First-principles data

Compound	Symmetry	System	Theory	Remark	Result	experimental value
Pb2FeO2F2	I4/mmm	-	r2SCAN-L	-	density of states within about 0.2 eV of the Fermi level 0.241 states/eV per atom; spin polarisation near the Fermi level -73.28 %; largest spin moment on one atom 3.283 μB	-
Ti6PdSn	Pm-3	-	DFT (LDA)	-	density of states within about 0.2 eV of the Fermi level 1.185 states/eV per atom	-
Ta2Zr3	Fmmm	-	DFT-HSE06	-	density of states within about 0.2 eV of the Fermi level 1.240 states/eV per atom	-
Mg2Ga	P4/nmm	-	vdW-DF3-opt2	-	density of states within about 0.2 eV of the Fermi level 0.349 states/eV per atom	-
WPt2	Immm	-	HSE12	-	density of states within about 0.2 eV of the Fermi level 0.388 states/eV per atom; mean Fermi velocity 7.467 10⁵ m/s	-
Ca2LuS3	P-3m1	-	DFT-r2SCAN	-	density of states within about 0.2 eV of the Fermi level 0.208 states/eV per atom; shear modulus (Hill average) 52.08 GPa; Young's modulus (Hill average) 126.9 GPa; elastic constant C11 141.2 GPa; elastic constant C12 35.45 GPa; elastic constant C13 47.94 GPa	-
ZrTi2Si6	C222	-	r2SCAN+rVV10	-	density of states within about 0.2 eV of the Fermi level 0.392 states/eV per atom	-
Mg4PtCu	I422	-	DFT-HSE06	doubtful	density of states within about 0.2 eV of the Fermi level 0.383 states/eV per atom	-
BaSr	P-3m1	-	DFT (LDA)	-	density of states within about 0.2 eV of the Fermi level 1.409 states/eV per atom; mean Fermi velocity 2.057 10⁵ m/s	-
Mo2C	P-3m1	lattice parameters set to Ta2C values	DFT-HSE06	-	density of states within about 0.2 eV of the Fermi level 0.490 states/eV per atom; mean Fermi velocity 6.491 10⁵ m/s	-
TaIrRhNi	Pmmm	-	mBEEF	-	density of states within about 0.2 eV of the Fermi level 0.755 states/eV per atom; mean Fermi velocity 2.937 10⁵ m/s	-
Hf3S3Se2Te	P3m1	(0001)-plane biaxial strain: +2.25%	DFT (LDA)	-	density of states within about 0.2 eV of the Fermi level 0.196 states/eV per atom; energy relative to the unstrained cell 8.558 meV/atom; mean in-plane stress, positive in tension 2.902 GPa	-
LaRuP	P63/mmc	-	DFT-HSE06	doubtful: the average over energy may be far from the value at the Fermi level itself, and can even change the other way	density of states within about 0.2 eV of the Fermi level 0.704 states/eV per atom	-
Cu2Sb-type MnAlGe	P4/nmm	+2% uniaxial strain along [001]	PBEsol+SOC	-	density of states within about 0.2 eV of the Fermi level 0.410 states/eV per atom; largest spin moment on one atom 2.197 μB; largest orbital moment on one atom, in size 0.023 μB	unstrained MnAlGe (Cu2Sb type, P4/nmm): ordered moment = 1.7 μB (for Mn, M(I) site)
Ta3Nb5	P4/mmm	-	DFT-PBEsol	-	density of states within about 0.2 eV of the Fermi level 1.479 states/eV per atom	-
HfZr2CN2	I4mm	-	rMS-RPBEl	-	density of states within about 0.2 eV of the Fermi level 0.252 states/eV per atom	-
CaCuPN	P4/nmm	-	DFT (LDA)	-	density of states within about 0.2 eV of the Fermi level 0.177 states/eV per atom	-
BaSb2O6	P4/mmm	-1% biaxial strain in the (001) plane	revTPSS	-	density of states within about 0.2 eV of the Fermi level 0.211 states/eV per atom	-
Ti2Rh2Co3Ni	Fmmm	uniaxially strained by +2.4% along [001]	r2SCAN+SOC	-	density of states within about 0.2 eV of the Fermi level 0.923 states/eV per atom	-
IrB	P4/nmm	-	DFT-HSE06	-	density of states within about 0.2 eV of the Fermi level 0.231 states/eV per atom; mean Fermi velocity 6.969 10⁵ m/s	-
TiPd4	I4/m	lattice parameters set to TiCu4 values	mBEEF	-	density of states within about 0.2 eV of the Fermi level 0.856 states/eV per atom	-
Ti3Ir2CuGaAl2	Amm2	-	r2SCAN+D3(BJ)-ATM	-	density of states within about 0.2 eV of the Fermi level 0.410 states/eV per atom	-
ZrGe	P63/mmc	-	HISS+SOC	-	density of states within about 0.2 eV of the Fermi level 0.110 states/eV per atom	-
Mn2CoGe	F-43m	-3% biaxial strain in the (001) plane	HISS	doubtful: the run may have ended in a false, metastable or unconverged electronic or spin state	density of states within about 0.2 eV of the Fermi level 0.362 states/eV per atom; spin polarisation near the Fermi level -45.58 %; largest spin moment on one atom 4.312 μB; energy relative to the unstrained cell -17.72 meV/atom; mean in-plane stress, positive in tension 1.943 GPa	-
ordered ScZn0.75Mg0.25	R-3m	lattice parameters set to Sc4Zn3Al values	optPBE-vdW	-	density of states within about 0.2 eV of the Fermi level 0.996 states/eV per atom	-
Pt3Au2	P-3m1	+2% biaxial strain in the (11-20) plane	DFT-HSE06	-	density of states within about 0.2 eV of the Fermi level 0.608 states/eV per atom; energy relative to the unstrained cell 11.74 meV/atom; mean in-plane stress, positive in tension 6.065 GPa	-
Mg2SbN	R-3m	-	r2SCAN+SOC	-	density of states within about 0.2 eV of the Fermi level 0.111 states/eV per atom	-
B4N2AsP	Pm	at 3 GPa	r2SCAN+rVV10	-	density of states within about 0.2 eV of the Fermi level 0.016 states/eV per atom	-
IrGe	Pnma	-	MS-B86bl	-	density of states within about 0.2 eV of the Fermi level 0.539 states/eV per atom	-
YZrInAl	P4mm	-	DFT-r2SCAN	-	density of states within about 0.2 eV of the Fermi level 0.727 states/eV per atom; mean Fermi velocity 3.354 10⁵ m/s	-
TiV5	C2/m	-	OFR2	-	density of states within about 0.2 eV of the Fermi level 1.721 states/eV per atom	-
CaVO2H	P4/mmm	-	WC	not the ground state; doubtful	density of states within about 0.2 eV of the Fermi level 0.407 states/eV per atom	-